A neutral palladium vacancy defect (Vac_Pd) (site 2 of 2) in Pd2SeS3 (Pc) (supercell size: 24 atoms, reference: pure elements) was studied in r2SCAN+rVV10, where its ΔEf equals 1.95 eV.
A bismuth substitutional on sulfur (Bi_S) (site 2 of 3) in monoclinic Ga2S3 (Cc) (1/18 substitution) was studied in MS2 (remark: doubtful), where its net spin magnetic moment per cell equals 0.347 Bohr magnetons and its largest atomic spin magnetic moment equals 0.096 Bohr magnetons.
A neutral molybdenum vacancy defect (Vac_Mo) (site 3 of 3) in TaMo3Se6Te2 (P1) (supercell size: 24 atoms, reference: pure elements) was studied in rVV10, where its ΔEf equals 3.45 eV.
Within sX-LDA, the TlBr(10-10) surface (P63/mmc) (11.6 Å thin film) is found to have an electron affinity of 2.64 eV.